First-principles data

compound & symmetry & case & method & remark & result & measured \\
\hline
Mg3Zn2O5 & C2/m & - & PBE & without LO-TO splitting & highest phonon wavenumber at q = 0 (without LO–TO splitting) 547 cm^-1 & - \\
Mg$_3$ZnO$_4$ (010) & C2/m, no. 12 & 7.5 Å film & PET-OMAD-S+D3(BJ) (machine-learned potential) & - & surface formation energy 2.63 J/m2 & - \\
Au$_3$PS$_3$ & R3c, no. 161 & - & r2SCAN & doubtful: it includes the strain energy of another functional's geometry & formation energy -0.10 eV/atom & - \\
RbFe$_2$As$_2$ (101) & I4/mmm, no. 139 & 7.2 Å film & PBE & - & magnetization M 0.64 μ_B/atom & - \\
In5As4Sb & Cm & Pb substituting for In (site 1 of 5), 10% Pb & LDA & - & theoretical occupied-unoccupied gap 0.000 eV & - \\
TiO2 & Pnma & (010) surface, 5.7 Å film & PBE & - & electron affinity χ 4.38 eV & TiO2 (phase not stated): electron affinity = 4 eV \\
Ti$_6$AlSiC$_4$ & P-6m2, no. 187 & neutral H interstitial, 48-atom cell & r2SCAN & - & max. displacement of host atoms 0.151 Å & - \\
Ge$_2$SiC (010) & Cm, no. 8 & 4.7 Å film & PBEsol & doubtful & density of states N(E) averaged over approximately E$_F$ ± 0.2 eV 0.275 states/eV per atom & - \\
Th$_2$Ni$_{17}$ & P6$_3$/mmc, no. 194 & neutral vacancy on the Th sublattice (20-fold site), 38-atom cell & r2SCAN & - & average nearest-neighbor outward relaxation at the defect site -0.023 Å; max. displacement of host atoms 0.058 Å & - \\
WRh3 & P63/mmc & (0001) surface, 8.8 Å film & PET-OMAD-S (machine-learned potential) & - & surface formation energy 2.41 J/m2 & - \\
TaMoS4 & P-6m2 & Cl substituting for S (next to 3 Mo), 25% Cl & PBE+D3(BJ) & - & density of states N(E) averaged over approximately E$_F$ ± 0.4 eV 0.699 states/eV per atom & - \\
MgCdSSe & P3m1, no. 156 & neutral S-on-Se antisite, 36-atom cell, from the pure elements & RPBE & doubtful: it includes the strain energy of another functional's geometry & E$_f$ -0.27 eV & - \\
CrB-type CaSi (001) & - & 3.9 Å film & PW91 & doubtful: it includes the strain energy of another functional's geometry & surface formation energy 0.84 J/m2 & - \\
1T-SnSe$_2$ & P-3m1, no. 164 & 2D sheet, 2 layers & optB88-vdW & - & cleavage energy E$_{cl}$ 0.35 J/m2 & - \\
LuGa3 & - & (111) film, about 10 Å thick, with Tl for the outermost Ga & PBEsol & - & density of states N(E) averaged over approximately E$_F$ ± 0.2 eV 0.468 states/eV per atom & - \\
PtPdSe$_2$S$_2$ & Pc, no. 7 & - & rev-vdW-DF2 & - & formation energy -0.30 eV/atom & - \\